H2O2Zn2 (space group Pmn2_1), (010)-oriented surface by DFT (r2SCAN) => IP 5.25 eV
AlMoO3 (space group R-3), (01-12)-oriented surface by r²SCAN+U => IP 5.30 eV
Ga2Se2S (space group R3m), (11-20) surface by r²SCAN+rVV10 => IP 6.12 eV
AlInN2 (space group Pna2_1), (100)-oriented surface by DFT (r2SCAN) => IP 5.38 eV
As2BCs3 (space group C2/c), (11-1)-oriented surface by r²SCAN+rVV10 => IP 2.84 eV
Hg3S2Se (space group Cc), (010)-oriented surface by r²SCAN+rVV10 => IP 5.65 eV
BaCuLiSiTe4 (space group I-4), (100)-oriented surface by DFT (r2SCAN) => IP 4.84 eV
Li2SSe2Si (space group Cmc2_1), (100)-oriented surface by DFT (r2SCAN) => IP 5.79 eV
BaLa2O4 (space group Fd-3m), (311) surface by DFT (r2SCAN) => IP 3.43 eV
NaCoTiO4 (space group P21/m), (010) surface, no spin by DFT (r2SCAN) => IP 2.17 eV
Ca7Cu8O16Pb (space group P4/mmm), (001)-oriented surface by DFT (r2SCAN) => IP 2.38 eV
BaNb2O6 (barium metaniobate) (space group P-3), (01-11)-oriented surface by DFT (r2SCAN) => IP 7.28 eV
γ-cuprous bromide, (110)-oriented surface by r²SCAN+rVV10 => IP 5.22 eV
KLa4P3Te2 (space group R-3m), (0001)-oriented surface by DFT (r2SCAN) => IP 1.92 eV
AcF3 (space group P63/mmc), (10-10) surface by DFT (r2SCAN) => IP 8.16 eV
HgXe35 (space group P-6m2), (11-20)-oriented surface by r²SCAN+rVV10 => IP 6.66 eV